DFT results

At the HSE06 level, RbKPdTeO₅ (P2₁/m) shows a theoretical least direct gap of 3.45 eV.
At the r2SCAN level, ordered Ga₀.₅Al₀.₅N (Pmc2₁) shows a shear modulus of 122 GPa and a Young's modulus of 306 GPa.